Crystal, Functional, Remark, Shortest adsorbate-to-substrate Al–Mo bond distance [angstrom], Shortest adsorbate-to-substrate H–Mo bond distance [angstrom], Al–Br bond length in the adsorbate [angstrom], max. Al-H bond length (adsorbate) [angstrom]
AlH₂Br adsorbed on the Mo(110) surface, rev-vdW-DF2, "some starts fell apart, so it may be short-lived", 2.64, 1.83, 2.27, 1.84